DFT results

When a (1 0 1)-oriented surface of eta-manganese(II) nitride (8.2-Å-thick slab) is calculated with DFT-HSE06 (remark: not the ground state; doubtful: it includes the strain energy of another functional's geometry), the surface formation energy is 1.4 J m-2.